{"formula": "organosilica glass (SiCOH) with equimolar CH3 and Si (model composition Si22C22O33H66)", "case": "one Ne atom", "xc": "transition-state theory on rev-vdW-DF2 on r²SCAN+rVV10 geometries", "remark": "not checked against measurements; the glass is a bond-switching model; uncertain by an order of magnitude or more; a real film may be far more permeable; in some cells the gas only turns or shifts at the saddle, or what the saddle joins is unconfirmed, or the barrier is only a lower bound for its path, or one of the path's saddles is unconfirmed, so the barrier may be too low", "log10 of the permeability in mol/(m s Pa) (dilute gas, 25 °C, median over 5 cells)": -17.4, "log10 of the permeability in mol/(m s Pa) (dilute gas, 200 °C, median over 5 cells)": -15.9, "log10 of the permeability in mol/(m s Pa) (dilute gas, 400 °C, median over 5 cells)": -15.1}
{"formula": "amorphous InGaZnO4", "case": "one He atom", "xc": "transition-state theory on PBE0-D3(BJ) on r²SCAN+rVV10 geometries", "remark": "not checked against measurements; a learned potential made the glass; uncertain by an order of magnitude or more; a real film may be far more permeable; in some cells the energy may include a settling of the glass", "log10 of the permeability in mol/(m s Pa) (dilute gas, 25 °C, median over 5 cells)": -39.5, "log10 of the permeability in mol/(m s Pa) (dilute gas, 200 °C, median over 5 cells)": -29.9, "log10 of the permeability in mol/(m s Pa) (dilute gas, 400 °C, median over 5 cells)": -25.0}
{"formula": "borophosphosilicate glass with three B and two P to 14 Si (modelled as Si28B6P4O75)", "case": "one Cl2 molecule", "xc": "transition-state theory on r²SCAN on r²SCAN+rVV10 geometries", "remark": "not checked against measurements; the glass is a bond-switching model; uncertain by an order of magnitude or more; a real film may be far more permeable; in some cells a lower path may be missing", "log10 of the permeability in mol/(m s Pa) (dilute gas, 200 °C, median over 5 cells)": -36.9, "log10 of the permeability in mol/(m s Pa) (dilute gas, 400 °C, median over 5 cells)": -30.7, "log10 of the permeability in mol/(m s Pa) (dilute gas, 900 °C, median over 5 cells)": -24.3}
{"formula": "HfSiO4 in the amorphous state", "case": "one H2O molecule", "xc": "transition-state theory on rev-vdW-DF2 on r²SCAN+rVV10 geometries", "remark": "not checked against measurements; a learned potential made the glass; may hold only below about 10^-9 Pa; for the intact gas, which may also react with the glass; uncertain by an order of magnitude or more; a real film may be far more permeable; in some cells a lower path may be missing, or the barrier is only a lower bound for its path, or the gas only turns or shifts at the saddle, or one of the path's saddles is unconfirmed, so the barrier may be too low", "log10 of the permeability in mol/(m s Pa) (dilute gas, 25 °C, median over 5 cells)": -27.0}
{"formula": "HfO2 in the amorphous state", "case": "one He atom", "xc": "transition-state theory on r²SCAN+rVV10", "remark": "not checked against measurements; a learned potential made the glass; uncertain by an order of magnitude or more; a real film may be far more permeable; in some cells the top is approximate, as no saddle converged", "log10 of the permeability in mol/(m s Pa) (dilute gas, 25 °C, median over 5 cells)": -47.5, "log10 of the permeability in mol/(m s Pa) (dilute gas, 200 °C, median over 5 cells)": -34.9, "log10 of the permeability in mol/(m s Pa) (dilute gas, 400 °C, median over 5 cells)": -28.6}
{"formula": "amorphous Si2N2O", "case": "one triplet O2 molecule, at one cell's bottleneck, centred 1.54 Å from the nearest atom of the undisturbed glass, closest contact O to N 2.22 Å", "xc": "transition-state theory on r²SCAN+rVV10", "remark": "not checked against measurements; a learned potential made the glass; the search can miss sites where the gas takes an electron or reacts; for the intact gas, which may also react with the glass; the gas reacts beyond the saddle; uncertain by an order of magnitude or more; a real film may be far more permeable", "log10 of the permeability in mol/(m s Pa) (that cell's, dilute gas, 25 °C)": -74.0, "log10 of the permeability in mol/(m s Pa) (that cell's, dilute gas, 200 °C)": -52.5, "log10 of the permeability in mol/(m s Pa) (that cell's, dilute gas, 400 °C)": -41.6, "log10 of the permeability in mol/(m s Pa) (that cell's, dilute gas, 900 °C)": -30.4}
{"formula": "amorphous sp² network of BN", "case": "one NH3 molecule", "xc": "transition-state theory on rev-vdW-DF2 on r²SCAN+rVV10 geometries", "remark": "not checked against measurements; the glass is a bond-switching model; for the intact gas, which may also react with the glass; uncertain by an order of magnitude or more; a real film may be far more permeable; in some cells a lower path may be missing, or the barrier is only a lower bound for its path, or one of the path's saddles is unconfirmed, so the barrier may be too low", "log10 of the permeability in mol/(m s Pa) (dilute gas, 200 °C, median over 5 cells)": -42.3, "log10 of the permeability in mol/(m s Pa) (dilute gas, 400 °C, median over 5 cells)": -34.5}
{"formula": "SiO2 in the amorphous state", "case": "one HF molecule, at the bottleneck of one simulation cell, within a ring of 10 Si and 10 O, centered 2.34 Å from the nearest atom of the unperturbed glass, shortest contact H···O 1.68 Å", "xc": "transition-state theory on r²SCAN+rVV10", "remark": "not checked against measurements; a learned potential made the glass; may hold only below about 10^4 Pa; uncertain by an order of magnitude or more; a real film may be far more permeable", "log10 of the permeability in mol/(m s Pa) (that cell's, dilute gas, 25 °C)": -15.4}
{"formula": "Al2O3 in the amorphous state", "case": "one Kr atom, one cell's bottleneck, 6 Al/6 O ring, center 1.17 Å from nearest undisplaced glass atom, min. contact Kr–Al 2.39 Å", "xc": "transition-state theory on r²SCAN+rVV10", "remark": "not checked against measurements; a learned potential made the glass; bonds of the glass change; a lower path may be missing; uncertain by an order of magnitude or more; a real film may be far more permeable", "log10 of the permeability in mol/(m s Pa) (that cell's, dilute gas, 25 °C)": -138.4, "log10 of the permeability in mol/(m s Pa) (that cell's, dilute gas, 200 °C)": -92.6, "log10 of the permeability in mol/(m s Pa) (that cell's, dilute gas, 400 °C)": -69.4}
{"formula": "Si36N22C28H54 model of a-SiCN:H at 39 at% H", "case": "one Kr atom, at the bottleneck of one simulation cell, centered 1.34 Å from the nearest atom of the unperturbed glass, shortest guest–host contact Kr···H 2.40 Å", "xc": "transition-state theory on r²SCAN+rVV10", "remark": "not checked against measurements; the glass is a bond-switching model; uncertain by an order of magnitude or more; a real film may be far more permeable", "log10 of the permeability in mol/(m s Pa) (that cell's, dilute gas, 25 °C)": -52.8, "log10 of the permeability in mol/(m s Pa) (that cell's, dilute gas, 200 °C)": -38.6, "log10 of the permeability in mol/(m s Pa) (that cell's, dilute gas, 400 °C)": -31.4}
{"formula": "Si4O5N2 in the amorphous state", "case": "one H2 molecule", "xc": "transition-state theory on PBE0-D3(BJ) on r²SCAN+rVV10 geometries", "remark": "not checked against measurements; a learned potential made the glass; uncertain by an order of magnitude or more; a real film may be far more permeable; in some cells the top is approximate, as no saddle converged", "log10 of the permeability in mol/(m s Pa) (dilute gas, 25 °C, median over 5 cells)": -24.0, "log10 of the permeability in mol/(m s Pa) (dilute gas, 200 °C, median over 5 cells)": -19.9, "log10 of the permeability in mol/(m s Pa) (dilute gas, 400 °C, median over 5 cells)": -17.8, "log10 of the permeability in mol/(m s Pa) (dilute gas, 900 °C, median over 5 cells)": -15.6}
{"formula": "Si27C18O45H54 model of organosilicate glass (SiCOH) with a methyl-to-silicon ratio of 2:3", "case": "one Xe atom, at the bottleneck of one simulation cell, centered 1.54 Å from the nearest atom of the unperturbed glass, shortest guest–host contact Xe···H 2.90 Å", "xc": "transition-state theory on r²SCAN+rVV10", "remark": "not checked against measurements; the glass is a bond-switching model; uncertain by an order of magnitude or more; a real film may be far more permeable", "log10 of the permeability in mol/(m s Pa) (that cell's, dilute gas, 25 °C)": -29.9, "log10 of the permeability in mol/(m s Pa) (that cell's, dilute gas, 200 °C)": -24.1, "log10 of the permeability in mol/(m s Pa) (that cell's, dilute gas, 400 °C)": -21.1}
{"formula": "hydrogenated amorphous carbon (a-C:H) with 36% H (modelled as C96H54)", "case": "one Ne atom, at one cell's bottleneck, in a ring of 21 C atoms, centred 1.44 Å from the nearest atom of the undisturbed glass, closest contact Ne to H 1.91 Å", "xc": "transition-state theory on r²SCAN+rVV10", "remark": "not checked against measurements; the glass is a bond-switching model; uncertain by an order of magnitude or more; a real film may be far more permeable", "log10 of the permeability in mol/(m s Pa) (that cell's, dilute gas, 25 °C)": -25.5, "log10 of the permeability in mol/(m s Pa) (that cell's, dilute gas, 200 °C)": -21.2, "log10 of the permeability in mol/(m s Pa) (that cell's, dilute gas, 400 °C)": -18.9}
{"formula": "a-SiBCN containing 8 at.% H (Si28B24N54C8H10 cell)", "case": "one Ne atom, at the bottleneck in one glass model, encircled by 7 Si, 2 B and 9 N atoms, centred 1.73 Å from the closest atom of the undistorted host, tightest contact 1.84 Å from guest Ne to host H", "xc": "transition-state theory on r²SCAN+rVV10", "remark": "not checked against measurements; the glass is a bond-switching model; the top is approximate, as no saddle converged; uncertain by an order of magnitude or more; a real film may be far more permeable", "log10 of the permeability in mol/(m s Pa) (that cell's, dilute gas, 25 °C)": -15.4, "log10 of the permeability in mol/(m s Pa) (that cell's, dilute gas, 200 °C)": -14.7, "log10 of the permeability in mol/(m s Pa) (that cell's, dilute gas, 400 °C)": -14.3}
{"formula": "Si32C16O48H32 model of organosilicate glass (SiCOH) in which one bridge in four is CH2", "case": "one Ar atom, at the bottleneck in one glass model, encircled by 8 Si, 3 C and 5 O atoms, centred 1.76 Å from the closest atom of the undistorted host, tightest contact 2.32 Å from guest Ar to host H", "xc": "transition-state theory on r²SCAN+rVV10", "remark": "not checked against measurements; the glass is a bond-switching model; uncertain by an order of magnitude or more; a real film may be far more permeable", "log10 of the permeability in mol/(m s Pa) (that cell's, dilute gas, 200 °C)": -20.2, "log10 of the permeability in mol/(m s Pa) (that cell's, dilute gas, 400 °C)": -18.4}
{"formula": "P-doped silica glass (PSG, atomic P/Si = 1/8, Si32P4O74 supercell)", "case": "one CH4 molecule, at the bottleneck of one simulation cell, centered 2.08 Å from the nearest atom of the unperturbed glass, shortest guest–host contact H···O 2.08 Å", "xc": "transition-state theory on r²SCAN+rVV10", "remark": "not checked against measurements; the glass is a bond-switching model; uncertain by an order of magnitude or more; a real film may be far more permeable", "log10 of the permeability in mol/(m s Pa) (that cell's, dilute gas, 25 °C)": -36.4, "log10 of the permeability in mol/(m s Pa) (that cell's, dilute gas, 200 °C)": -28.5, "log10 of the permeability in mol/(m s Pa) (that cell's, dilute gas, 400 °C)": -24.5, "log10 of the permeability in mol/(m s Pa) (that cell's, dilute gas, 900 °C)": -20.3}
{"formula": "H-free amorphous silicon oxycarbide with 9 at.% C (Si42C10O64 model)", "case": "one NH3 molecule", "xc": "transition-state theory on r²SCAN+rVV10", "remark": "not checked against measurements; the glass is a bond-switching model; may hold only below about 10^-3 Pa; for the intact gas, which may also react with the glass; uncertain by an order of magnitude or more; a real film may be far more permeable; in some cells a lower path may be missing", "log10 of the permeability in mol/(m s Pa) (dilute gas, 25 °C, median over 5 cells)": -20.8}
{"formula": "hydrogenated amorphous SiC with 42 atomic percent hydrogen (simulated as Si40C44H60)", "case": "one CO molecule, at the bottleneck of one simulation cell, centered 1.62 Å from the nearest atom of the unperturbed glass, shortest guest–host contact O···H 2.02 Å", "xc": "transition-state theory on r²SCAN+rVV10", "remark": "not checked against measurements; the glass is a bond-switching model; for the intact gas, which may also react with the glass; uncertain by an order of magnitude or more; a real film may be far more permeable", "log10 of the permeability in mol/(m s Pa) (that cell's, dilute gas, 25 °C)": -33.0, "log10 of the permeability in mol/(m s Pa) (that cell's, dilute gas, 200 °C)": -26.6, "log10 of the permeability in mol/(m s Pa) (that cell's, dilute gas, 400 °C)": -23.3}
{"formula": "amorphous Al2SiO5", "case": "one H2 molecule, at one cell's bottleneck, in a ring of 2 Al, 3 Si and 5 O atoms, centred 1.64 Å from the nearest atom of the undisturbed glass, closest contact H to O 2.00 Å", "xc": "transition-state theory on r²SCAN+rVV10", "remark": "not checked against measurements; a learned potential made the glass; uncertain by an order of magnitude or more; a real film may be far more permeable", "log10 of the permeability in mol/(m s Pa) (that cell's, dilute gas, 25 °C)": -37.4, "log10 of the permeability in mol/(m s Pa) (that cell's, dilute gas, 200 °C)": -28.5, "log10 of the permeability in mol/(m s Pa) (that cell's, dilute gas, 400 °C)": -24.0, "log10 of the permeability in mol/(m s Pa) (that cell's, dilute gas, 900 °C)": -19.4}
{"formula": "Ta2O5 in the amorphous state", "case": "one H2O molecule, at the bottleneck of one simulation cell, centered 1.58 Å from the nearest atom of the unperturbed glass, shortest guest–host contact H···O 1.45 Å", "xc": "transition-state theory on r²SCAN+rVV10", "remark": "not checked against measurements; a learned potential made the glass; bonds of the glass change; may hold only below about 10^-4 Pa; for the intact gas, which may also react with the glass; the gas reacts beyond the saddle; one of the path's saddles is unconfirmed, so the barrier may be too low; a lower path may be missing; uncertain by an order of magnitude or more; a real film may be far more permeable", "log10 of the permeability in mol/(m s Pa) (that cell's, dilute gas, 25 °C)": -42.9}
{"formula": "a-SiO2 with OH:Si = 1:6 (Si36O75H6 cell)", "case": "one NH3 molecule", "xc": "transition-state theory on rev-vdW-DF2 on r²SCAN+rVV10 geometries", "remark": "not checked against measurements; the glass is a bond-switching model; uncertain by an order of magnitude or more; a real film may be far more permeable; in some cells what the saddle joins is unconfirmed, or the barrier is only a lower bound for its path, or a lower path may be missing, or one of the path's saddles is unconfirmed, so the barrier may be too low", "log10 of the permeability in mol/(m s Pa) (dilute gas, 200 °C, median over 5 cells)": -21.3, "log10 of the permeability in mol/(m s Pa) (dilute gas, 400 °C, median over 5 cells)": -19.5}
{"formula": "OSG network (SiCOH) of composition Si30C10O55H30 with a third as many CH3 groups as silicon atoms", "case": "one N2 molecule, at the bottleneck of one simulation cell, centered 1.79 Å from the nearest atom of the unperturbed glass, shortest guest–host contact N···H 2.48 Å", "xc": "transition-state theory on r²SCAN+rVV10", "remark": "not checked against measurements; the glass is a bond-switching model; what the saddle joins is unconfirmed; the top is approximate, as no saddle converged; uncertain by an order of magnitude or more; a real film may be far more permeable", "log10 of the permeability in mol/(m s Pa) (that cell's, dilute gas, 25 °C)": -15.1, "log10 of the permeability in mol/(m s Pa) (that cell's, dilute gas, 200 °C)": -14.6, "log10 of the permeability in mol/(m s Pa) (that cell's, dilute gas, 400 °C)": -14.3}
{"formula": "hydrogenated amorphous silicon carbonitride (SiCN:H) with 21% H (modelled as Si46N32C26H28)", "case": "one Ar atom, at one cell's bottleneck, in a ring of 9 Si, 4 C and 5 N atoms, centred 1.34 Å from the nearest atom of the undisturbed glass, closest contact Ar to H 2.05 Å", "xc": "transition-state theory on r²SCAN+rVV10", "remark": "not checked against measurements; the glass is a bond-switching model; uncertain by an order of magnitude or more; a real film may be far more permeable", "log10 of the permeability in mol/(m s Pa) (that cell's, dilute gas, 25 °C)": -59.7, "log10 of the permeability in mol/(m s Pa) (that cell's, dilute gas, 200 °C)": -42.9, "log10 of the permeability in mol/(m s Pa) (that cell's, dilute gas, 400 °C)": -34.4}
{"formula": "Nb2O5 in the amorphous state", "case": "one Ne atom, at the bottleneck of one simulation cell, within a ring of 5 Nb and 5 O, centered 2.13 Å from the nearest atom of the unperturbed glass, shortest contact Ne···O 2.33 Å", "xc": "transition-state theory on r²SCAN+rVV10", "remark": "not checked against measurements; a learned potential made the glass; uncertain by an order of magnitude or more; a real film may be far more permeable", "log10 of the permeability in mol/(m s Pa) (that cell's, dilute gas, 25 °C)": -25.1, "log10 of the permeability in mol/(m s Pa) (that cell's, dilute gas, 200 °C)": -21.0, "log10 of the permeability in mol/(m s Pa) (that cell's, dilute gas, 400 °C)": -18.9}
{"formula": "a-SiOCN containing 11 at.% H (Si40O40N18C10H14 cell)", "case": "one CO2 molecule, at one cell's bottleneck, in a ring of 8 Si, 2 C, 1 N and 5 O atoms, centred 1.86 Å from the nearest atom of the undisturbed glass, closest contact C to H 2.35 Å", "xc": "transition-state theory on r²SCAN+rVV10", "remark": "not checked against measurements; the glass is a bond-switching model; for the intact gas, which may also react with the glass; uncertain by an order of magnitude or more; a real film may be far more permeable", "log10 of the permeability in mol/(m s Pa) (that cell's, dilute gas, 200 °C)": -27.4, "log10 of the permeability in mol/(m s Pa) (that cell's, dilute gas, 400 °C)": -23.9}
{"formula": "amorphous silicon oxyfluoride (SiOF) whose F atomic fraction is 7% (represented by Si36F8O68)", "case": "one NH3 molecule, at the bottleneck of one simulation cell, centered 2.26 Å from the nearest atom of the unperturbed glass, shortest guest–host contact H···O 2.19 Å", "xc": "transition-state theory on r²SCAN+rVV10", "remark": "not checked against measurements; the glass is a bond-switching model; a lower path may be missing; uncertain by an order of magnitude or more; a real film may be far more permeable", "log10 of the permeability in mol/(m s Pa) (that cell's, dilute gas, 200 °C)": -18.9, "log10 of the permeability in mol/(m s Pa) (that cell's, dilute gas, 400 °C)": -17.9, "log10 of the permeability in mol/(m s Pa) (that cell's, dilute gas, 900 °C)": -16.8}
{"formula": "AlN in the amorphous state", "case": "one He atom", "xc": "transition-state theory on PBE0-D3(BJ) on r²SCAN+rVV10 geometries", "remark": "not checked against measurements; a learned potential made the glass; uncertain by an order of magnitude or more; a real film may be far more permeable; in some cells counted from a lower form of the glass", "log10 of the permeability in mol/(m s Pa) (dilute gas, 25 °C, median over 5 cells)": -54.2, "log10 of the permeability in mol/(m s Pa) (dilute gas, 200 °C, median over 5 cells)": -39.1, "log10 of the permeability in mol/(m s Pa) (dilute gas, 400 °C, median over 5 cells)": -31.6}
{"formula": "amorphous TiO2", "case": "one Ne atom, at one cell's bottleneck, in a ring of 4 Ti and 4 O atoms, centred 0.99 Å from the nearest atom of the undisturbed glass, closest contact Ne to O 2.19 Å", "xc": "transition-state theory on r²SCAN+rVV10", "remark": "not checked against measurements; a learned potential made the glass; bonds of the glass change; uncertain by an order of magnitude or more; a real film may be far more permeable", "log10 of the permeability in mol/(m s Pa) (that cell's, dilute gas, 25 °C)": -54.7, "log10 of the permeability in mol/(m s Pa) (that cell's, dilute gas, 200 °C)": -39.7, "log10 of the permeability in mol/(m s Pa) (that cell's, dilute gas, 400 °C)": -32.1}
{"formula": "amorphous hydrogenated silicon-rich nitride (SiN:H) with 13 atomic percent hydrogen (simulation cell Si52N56H16)", "case": "one H2O molecule", "xc": "transition-state theory on rev-vdW-DF2 on r²SCAN+rVV10 geometries", "remark": "not checked against measurements; the glass is a bond-switching model; for the intact gas, which may also react with the glass; may be too low, as a cell with no path isn't counted; uncertain by an order of magnitude or more; a real film may be far more permeable", "log10 of the permeability in mol/(m s Pa) (dilute gas, 200 °C, median from one cell)": -61.6, "log10 of the permeability in mol/(m s Pa) (dilute gas, 400 °C, median from one cell)": -48.2}